According to transition-state theory on r2SCAN+rVV10, the reaction O-H* + MoCl5 → O-MoCl4* + HCl at a full inhibitor layer of pivalic acid (bound by tBuCOOH + OH* → C5H9O2* + H2O; 2.8 per nm²), less one molecule per cell, on amorphous SiO₂ with 4.1 OH/nm² (cell footprint 1.45 nm², gas pressure set to 10 Pa) (remark: not checked against measurements; one patch of a glass that a learned potential made; the slab has a lower form; with estimated vibrations) has a log10 of the rate constant of desorption of the gaseous product in s⁻¹ (400 °C) of 12.6 and a log10 of the reaction probability per collision (400 °C) of -4.8.